Computed values

## MnFe$_{5}$GeGa in Amm2, No. 38, under uniaxial strain of +1.5% in the [010] direction, other dimensions fixed
DFT-PBEsol results
magnetic moment: 1.44 μB/atom